Na2PtS2 (Immm), +1.6% uniaxial strain along [010], other dimensions held by optPBE-vdW → hole mass (harmonic mean over directions) 1.238 m_e, energy relative to the unstrained cell 1.050 meV/atom, uniaxial stress, positive in tension 1.249 GPa